{"compound": "AgSn2Sb", "space_group": "R3m", "method": "DFT-PBEsol", "orientationally averaged ρλ figure of merit [10⁻¹⁶ Ω m²]": 10.64, "bulk resistivity × MFP, basal plane [10⁻¹⁶ Ω m²]": 15.27, "c-axis resistivity scaling figure of merit (ρ0λ) [10⁻¹⁶ Ω m²]": 6.630, "Voigt-Reuss-Hill Poisson ratio ν_VRH": 0.411, "longitudinal acoustic velocity (polycrystalline average) [km/s]": 3.162, "transverse wave speed cT in a polycrystalline solid [km/s]": 1.232}
{"compound": "AgRh2Si", "space_group": "P4/mmm", "method": "DFT-PBEsol", "orientationally averaged ρλ figure of merit [10⁻¹⁶ Ω m²]": 10.62, "bulk resistivity × MFP, basal plane [10⁻¹⁶ Ω m²]": 9.252, "c-axis resistivity scaling figure of merit (ρ0λ) [10⁻¹⁶ Ω m²]": 15.10, "Voigt-Reuss-Hill Poisson ratio ν_VRH": 0.327, "longitudinal acoustic velocity (polycrystalline average) [km/s]": 5.437, "transverse wave speed cT in a polycrystalline solid [km/s]": 2.758}
{"compound": "Mg2GaSn", "space_group": "I4/mmm", "method": "DFT-PBEsol", "orientationally averaged ρλ figure of merit [10⁻¹⁶ Ω m²]": 7.485, "bulk resistivity × MFP, basal plane [10⁻¹⁶ Ω m²]": 6.898, "c-axis resistivity scaling figure of merit (ρ0λ) [10⁻¹⁶ Ω m²]": 9.023, "Voigt-Reuss-Hill Poisson ratio ν_VRH": 0.367, "longitudinal acoustic velocity (polycrystalline average) [km/s]": 3.802, "transverse wave speed cT in a polycrystalline solid [km/s]": 1.742}
{"compound": "CaScTeSe", "space_group": "R3m", "method": "DFT-PBEsol", "orientationally averaged ρλ figure of merit [10⁻¹⁶ Ω m²]": 19.13, "bulk resistivity × MFP, basal plane [10⁻¹⁶ Ω m²]": 16.00, "c-axis resistivity scaling figure of merit (ρ0λ) [10⁻¹⁶ Ω m²]": 31.42, "Voigt-Reuss-Hill Poisson ratio ν_VRH": 0.243, "longitudinal acoustic velocity (polycrystalline average) [km/s]": 4.742, "transverse wave speed cT in a polycrystalline solid [km/s]": 2.763}
{"compound": "Au2AgAl", "space_group": "P4/mmm", "method": "DFT-PBEsol", "orientationally averaged ρλ figure of merit [10⁻¹⁶ Ω m²]": 9.914, "bulk resistivity × MFP, basal plane [10⁻¹⁶ Ω m²]": 9.243, "c-axis resistivity scaling figure of merit (ρ0λ) [10⁻¹⁶ Ω m²]": 11.60, "Voigt-Reuss-Hill Poisson ratio ν_VRH": 0.402}
{"compound": "ZrNb2W", "space_group": "P4/mmm", "method": "DFT-PBEsol", "orientationally averaged ρλ figure of merit [10⁻¹⁶ Ω m²]": 6.197, "bulk resistivity × MFP, basal plane [10⁻¹⁶ Ω m²]": 5.415, "c-axis resistivity scaling figure of merit (ρ0λ) [10⁻¹⁶ Ω m²]": 8.713, "Voigt-Reuss-Hill Poisson ratio ν_VRH": 0.419, "longitudinal acoustic velocity (polycrystalline average) [km/s]": 4.372, "transverse wave speed cT in a polycrystalline solid [km/s]": 1.630}
{"compound": "MoRh2Zn", "space_group": "P4/mmm", "method": "DFT-PBEsol", "orientationally averaged ρλ figure of merit [10⁻¹⁶ Ω m²]": 7.522, "bulk resistivity × MFP, basal plane [10⁻¹⁶ Ω m²]": 7.178, "c-axis resistivity scaling figure of merit (ρ0λ) [10⁻¹⁶ Ω m²]": 8.318, "Voigt-Reuss-Hill Poisson ratio ν_VRH": 0.288, "longitudinal acoustic velocity (polycrystalline average) [km/s]": 5.954, "transverse wave speed cT in a polycrystalline solid [km/s]": 3.250}
{"compound": "ZnAl3", "space_group": "I4/mmm", "method": "DFT-PBEsol", "orientationally averaged ρλ figure of merit [10⁻¹⁶ Ω m²]": 5.442, "bulk resistivity × MFP, basal plane [10⁻¹⁶ Ω m²]": 5.362, "c-axis resistivity scaling figure of merit (ρ0λ) [10⁻¹⁶ Ω m²]": 5.609, "Voigt-Reuss-Hill Poisson ratio ν_VRH": 0.349, "longitudinal acoustic velocity (polycrystalline average) [km/s]": 5.581, "transverse wave speed cT in a polycrystalline solid [km/s]": 2.688}
{"compound": "HfCuGa2", "space_group": "P4/mmm", "method": "DFT-PBEsol", "orientationally averaged ρλ figure of merit [10⁻¹⁶ Ω m²]": 13.91, "bulk resistivity × MFP, basal plane [10⁻¹⁶ Ω m²]": 16.03, "c-axis resistivity scaling figure of merit (ρ0λ) [10⁻¹⁶ Ω m²]": 11.01, "Voigt-Reuss-Hill Poisson ratio ν_VRH": 0.262, "longitudinal acoustic velocity (polycrystalline average) [km/s]": 4.696, "transverse wave speed cT in a polycrystalline solid [km/s]": 2.666}
{"compound": "CdAu2Al", "space_group": "P4/mmm", "method": "DFT-PBEsol", "orientationally averaged ρλ figure of merit [10⁻¹⁶ Ω m²]": 10.71, "bulk resistivity × MFP, basal plane [10⁻¹⁶ Ω m²]": 10.64, "c-axis resistivity scaling figure of merit (ρ0λ) [10⁻¹⁶ Ω m²]": 10.84, "Voigt-Reuss-Hill Poisson ratio ν_VRH": 0.426}
{"compound": "IrCu", "space_group": "R-3m", "method": "DFT-PBEsol", "orientationally averaged ρλ figure of merit [10⁻¹⁶ Ω m²]": 5.292, "bulk resistivity × MFP, basal plane [10⁻¹⁶ Ω m²]": 5.012, "c-axis resistivity scaling figure of merit (ρ0λ) [10⁻¹⁶ Ω m²]": 5.957, "Voigt-Reuss-Hill Poisson ratio ν_VRH": 0.319, "longitudinal acoustic velocity (polycrystalline average) [km/s]": 5.056, "transverse wave speed cT in a polycrystalline solid [km/s]": 2.605}
{"compound": "W2IrCo", "space_group": "I4/mmm", "method": "DFT-PBEsol", "orientationally averaged ρλ figure of merit [10⁻¹⁶ Ω m²]": 8.052, "bulk resistivity × MFP, basal plane [10⁻¹⁶ Ω m²]": 7.602, "c-axis resistivity scaling figure of merit (ρ0λ) [10⁻¹⁶ Ω m²]": 9.132, "Voigt-Reuss-Hill Poisson ratio ν_VRH": 0.288, "longitudinal acoustic velocity (polycrystalline average) [km/s]": 5.454, "transverse wave speed cT in a polycrystalline solid [km/s]": 2.975}
{"compound": "TaNi", "space_group": "P4/mmm", "system": "on the lattice of TaPd", "method": "DFT-PBEsol", "orientationally averaged ρλ figure of merit [10⁻¹⁶ Ω m²]": 7.022, "bulk resistivity × MFP, basal plane [10⁻¹⁶ Ω m²]": 6.566, "c-axis resistivity scaling figure of merit (ρ0λ) [10⁻¹⁶ Ω m²]": 8.156}
{"compound": "Ba2NiGe", "space_group": "R3m", "method": "DFT-PBEsol", "orientationally averaged ρλ figure of merit [10⁻¹⁶ Ω m²]": 35.97, "bulk resistivity × MFP, basal plane [10⁻¹⁶ Ω m²]": 30.61, "c-axis resistivity scaling figure of merit (ρ0λ) [10⁻¹⁶ Ω m²]": 55.41, "Voigt-Reuss-Hill Poisson ratio ν_VRH": 0.344}
{"compound": "MgMoRu2", "space_group": "P4/mmm", "method": "DFT-PBEsol", "orientationally averaged ρλ figure of merit [10⁻¹⁶ Ω m²]": 13.14, "bulk resistivity × MFP, basal plane [10⁻¹⁶ Ω m²]": 10.21, "c-axis resistivity scaling figure of merit (ρ0λ) [10⁻¹⁶ Ω m²]": 30.77, "Voigt-Reuss-Hill Poisson ratio ν_VRH": 0.285, "longitudinal acoustic velocity (polycrystalline average) [km/s]": 5.787, "transverse wave speed cT in a polycrystalline solid [km/s]": 3.173}
{"compound": "Hf2CuIn", "space_group": "P4/mmm", "method": "DFT-PBEsol", "orientationally averaged ρλ figure of merit [10⁻¹⁶ Ω m²]": 15.29, "bulk resistivity × MFP, basal plane [10⁻¹⁶ Ω m²]": 12.67, "c-axis resistivity scaling figure of merit (ρ0λ) [10⁻¹⁶ Ω m²]": 26.07, "Voigt-Reuss-Hill Poisson ratio ν_VRH": 0.338, "longitudinal acoustic velocity (polycrystalline average) [km/s]": 3.875, "transverse wave speed cT in a polycrystalline solid [km/s]": 1.919}
{"compound": "Ru2Ni", "space_group": "P-3m1", "method": "DFT-PBEsol", "orientationally averaged ρλ figure of merit [10⁻¹⁶ Ω m²]": 4.352, "bulk resistivity × MFP, basal plane [10⁻¹⁶ Ω m²]": 3.857, "c-axis resistivity scaling figure of merit (ρ0λ) [10⁻¹⁶ Ω m²]": 5.853, "Voigt-Reuss-Hill Poisson ratio ν_VRH": 0.286, "longitudinal acoustic velocity (polycrystalline average) [km/s]": 6.478, "transverse wave speed cT in a polycrystalline solid [km/s]": 3.546}
{"compound": "MgPdInSn", "space_group": "P3m1", "method": "DFT-PBEsol", "orientationally averaged ρλ figure of merit [10⁻¹⁶ Ω m²]": 14.01, "bulk resistivity × MFP, basal plane [10⁻¹⁶ Ω m²]": 12.77, "c-axis resistivity scaling figure of merit (ρ0λ) [10⁻¹⁶ Ω m²]": 17.37, "Voigt-Reuss-Hill Poisson ratio ν_VRH": 0.323, "longitudinal acoustic velocity (polycrystalline average) [km/s]": 3.841, "transverse wave speed cT in a polycrystalline solid [km/s]": 1.964}
{"compound": "HfAgSn2", "space_group": "P4/mmm", "method": "DFT-PBEsol", "orientationally averaged ρλ figure of merit [10⁻¹⁶ Ω m²]": 12.42, "bulk resistivity × MFP, basal plane [10⁻¹⁶ Ω m²]": 12.04, "c-axis resistivity scaling figure of merit (ρ0λ) [10⁻¹⁶ Ω m²]": 13.26, "Voigt-Reuss-Hill Poisson ratio ν_VRH": 0.394}
{"compound": "CaPtN", "space_group": "P4/mmm", "method": "DFT-PBEsol", "orientationally averaged ρλ figure of merit [10⁻¹⁶ Ω m²]": 11.95, "bulk resistivity × MFP, basal plane [10⁻¹⁶ Ω m²]": 90.48, "c-axis resistivity scaling figure of merit (ρ0λ) [10⁻¹⁶ Ω m²]": 4.367, "Voigt-Reuss-Hill Poisson ratio ν_VRH": 0.282, "longitudinal acoustic velocity (polycrystalline average) [km/s]": 4.765, "transverse wave speed cT in a polycrystalline solid [km/s]": 2.626}
{"compound": "AuNi2Zn", "space_group": "I-4m2", "method": "DFT-PBEsol", "orientationally averaged ρλ figure of merit [10⁻¹⁶ Ω m²]": 9.256, "bulk resistivity × MFP, basal plane [10⁻¹⁶ Ω m²]": 10.14, "c-axis resistivity scaling figure of merit (ρ0λ) [10⁻¹⁶ Ω m²]": 7.879, "Voigt-Reuss-Hill Poisson ratio ν_VRH": 0.362, "longitudinal acoustic velocity (polycrystalline average) [km/s]": 4.583, "transverse wave speed cT in a polycrystalline solid [km/s]": 2.133}
{"compound": "MoGaSb", "space_group": "I4mm", "method": "DFT-PBEsol", "orientationally averaged ρλ figure of merit [10⁻¹⁶ Ω m²]": 58.78, "bulk resistivity × MFP, basal plane [10⁻¹⁶ Ω m²]": 69.31, "c-axis resistivity scaling figure of merit (ρ0λ) [10⁻¹⁶ Ω m²]": 45.08, "Voigt-Reuss-Hill Poisson ratio ν_VRH": 0.197, "longitudinal acoustic velocity (polycrystalline average) [km/s]": 5.744, "transverse wave speed cT in a polycrystalline solid [km/s]": 3.530}
{"compound": "SrMg2Si2", "space_group": "I4/mmm", "method": "DFT-r2SCAN", "remark": "doubtful: two programs disagree under PBEsol", "orientationally averaged ρλ figure of merit [10⁻¹⁶ Ω m²]": 40.67, "c-axis resistivity scaling figure of merit (ρ0λ) [10⁻¹⁶ Ω m²]": 36.72}
{"compound": "CaAgZn2", "space_group": "R3m", "method": "DFT-PBEsol", "orientationally averaged ρλ figure of merit [10⁻¹⁶ Ω m²]": 10.51, "bulk resistivity × MFP, basal plane [10⁻¹⁶ Ω m²]": 9.083, "c-axis resistivity scaling figure of merit (ρ0λ) [10⁻¹⁶ Ω m²]": 15.33, "Voigt-Reuss-Hill Poisson ratio ν_VRH": 0.283, "longitudinal acoustic velocity (polycrystalline average) [km/s]": 3.677, "transverse wave speed cT in a polycrystalline solid [km/s]": 2.023}
{"compound": "TaSnSe2", "space_group": "P-6m2", "method": "DFT-PBEsol", "orientationally averaged ρλ figure of merit [10⁻¹⁶ Ω m²]": 21.41, "bulk resistivity × MFP, basal plane [10⁻¹⁶ Ω m²]": 16.25, "c-axis resistivity scaling figure of merit (ρ0λ) [10⁻¹⁶ Ω m²]": 58.63, "Voigt-Reuss-Hill Poisson ratio ν_VRH": 0.341}
{"compound": "Sc2RuCo", "space_group": "P4/mmm", "method": "DFT-PBEsol", "orientationally averaged ρλ figure of merit [10⁻¹⁶ Ω m²]": 10.99, "bulk resistivity × MFP, basal plane [10⁻¹⁶ Ω m²]": 11.20, "c-axis resistivity scaling figure of merit (ρ0λ) [10⁻¹⁶ Ω m²]": 10.58, "Voigt-Reuss-Hill Poisson ratio ν_VRH": 0.302, "longitudinal acoustic velocity (polycrystalline average) [km/s]": 5.810, "transverse wave speed cT in a polycrystalline solid [km/s]": 3.097}
{"compound": "RhPt2Zn", "space_group": "P4/mmm", "method": "DFT-PBEsol", "orientationally averaged ρλ figure of merit [10⁻¹⁶ Ω m²]": 7.160, "bulk resistivity × MFP, basal plane [10⁻¹⁶ Ω m²]": 7.017, "c-axis resistivity scaling figure of merit (ρ0λ) [10⁻¹⁶ Ω m²]": 7.463, "Voigt-Reuss-Hill Poisson ratio ν_VRH": 0.341, "longitudinal acoustic velocity (polycrystalline average) [km/s]": 4.695, "transverse wave speed cT in a polycrystalline solid [km/s]": 2.306}
{"compound": "Pt2CuGa", "space_group": "I4/mmm", "method": "DFT-PBEsol", "orientationally averaged ρλ figure of merit [10⁻¹⁶ Ω m²]": 10.37, "bulk resistivity × MFP, basal plane [10⁻¹⁶ Ω m²]": 13.02, "c-axis resistivity scaling figure of merit (ρ0λ) [10⁻¹⁶ Ω m²]": 7.364, "Voigt-Reuss-Hill Poisson ratio ν_VRH": 0.355, "longitudinal acoustic velocity (polycrystalline average) [km/s]": 4.474, "transverse wave speed cT in a polycrystalline solid [km/s]": 2.122}
{"compound": "Ni2CuIn", "space_group": "P4/mmm", "method": "DFT-PBEsol", "orientationally averaged ρλ figure of merit [10⁻¹⁶ Ω m²]": 15.55, "bulk resistivity × MFP, basal plane [10⁻¹⁶ Ω m²]": 19.80, "c-axis resistivity scaling figure of merit (ρ0λ) [10⁻¹⁶ Ω m²]": 10.88, "Voigt-Reuss-Hill Poisson ratio ν_VRH": 0.312, "longitudinal acoustic velocity (polycrystalline average) [km/s]": 5.206, "transverse wave speed cT in a polycrystalline solid [km/s]": 2.721}
{"compound": "LaNi2Ga", "space_group": "R-3m", "method": "DFT-PBEsol", "orientationally averaged ρλ figure of merit [10⁻¹⁶ Ω m²]": 11.02, "bulk resistivity × MFP, basal plane [10⁻¹⁶ Ω m²]": 9.526, "c-axis resistivity scaling figure of merit (ρ0λ) [10⁻¹⁶ Ω m²]": 16.03, "Voigt-Reuss-Hill Poisson ratio ν_VRH": 0.335, "longitudinal acoustic velocity (polycrystalline average) [km/s]": 4.260, "transverse wave speed cT in a polycrystalline solid [km/s]": 2.122}
{"compound": "NiSiP2", "space_group": "P-4m2", "method": "DFT-PBEsol", "orientationally averaged ρλ figure of merit [10⁻¹⁶ Ω m²]": 14.57, "bulk resistivity × MFP, basal plane [10⁻¹⁶ Ω m²]": 13.26, "c-axis resistivity scaling figure of merit (ρ0λ) [10⁻¹⁶ Ω m²]": 18.16, "Voigt-Reuss-Hill Poisson ratio ν_VRH": 0.345, "longitudinal acoustic velocity (polycrystalline average) [km/s]": 6.796, "transverse wave speed cT in a polycrystalline solid [km/s]": 3.304}
{"compound": "SrPtSi2", "space_group": "R-3m", "method": "DFT-PBEsol", "orientationally averaged ρλ figure of merit [10⁻¹⁶ Ω m²]": 17.81, "bulk resistivity × MFP, basal plane [10⁻¹⁶ Ω m²]": 14.51, "c-axis resistivity scaling figure of merit (ρ0λ) [10⁻¹⁶ Ω m²]": 32.76, "Voigt-Reuss-Hill Poisson ratio ν_VRH": 0.343, "longitudinal acoustic velocity (polycrystalline average) [km/s]": 4.298, "transverse wave speed cT in a polycrystalline solid [km/s]": 2.103}